DFT results

Calculations on an O atom (bonded to 3 In and 1 Zn; 3.29 Å from the defect) at interstitial H (charge -1; as H on metal; nearest metals In at 1.8 Å, Ga at 1.9 Å, Ga at 2.5 Å, Ga at 2.8 Å and In at 3.8 Å) in a-InGaZnO₄ (cooling rate 3 K/ps) with LAK on r2SCAN geometries (remark: such values missed their lab check; a learned potential made the glass; usually not the lowest form at this charge; includes a lasting rearrangement of the glass) yield a quadrupole coupling C_Q of ¹⁷O of -2.76 MHz.
With LAK on r2SCAN geometries, we obtain for an O atom (bonded to 2 In and 1 Ga; 1.57 Å from the defect) at interstitial H (charge -1; as a hydroxyl; nearest metals Zn at 2.5 Å, Zn at 2.6 Å, Zn at 2.6 Å, In at 2.9 Å and In at 2.9 Å) in a-In–Ga–Zn–O with cation ratio In:Ga:Zn = 5:1:3 (remark: such values missed their lab check; a learned potential made the glass; metals trap two of the electrons, and in HSE06 such forms are almost never as stable as charge +1; includes a lasting rearrangement of the glass; the sign means little, as η is near 1) a quadrupole coupling C_Q of ¹⁷O of -3.25 MHz.
Calculations on an O atom (bonded to 2 In and 1 Ga at 1.82 to 2.17 Å) (the higher in coupling of 2 such) in a-In–Ga–Zn–O with cation ratio In:Ga:Zn = 2:1:1 (defect-free, quenched sample 5) with LAK on r2SCAN geometries (remark: such values missed their lab check; a learned potential made the glass) yield a quadrupole coupling C_Q of ¹⁷O of 4.57 MHz.
With r²SCAN, we obtain for an O atom (bonded to 2 In and 1 Ga; 3.12 Å from the defect) at interstitial H (charge -1; as H on metal; nearest metals Ga at 1.6 Å, Ga at 2.0 Å, Ga at 2.8 Å, In at 3.2 Å and In at 3.2 Å) in amorphous ternary oxide containing indium and gallium in a mole ratio of 1 to 1 (remark: such values missed their lab check; a learned potential made the glass; usually not the lowest form at this charge) a quadrupole coupling C_Q of ¹⁷O of 6.02 MHz and a field-gradient asymmetry η of 0.85.